[r2SCAN+rVV10] Pm-3m TbHg(100)/P4/nmm CaHCl(001): shortest nearest-neighbor distance across the interface = 2.74 angstrom, interface dipole Δ = 0.65 eV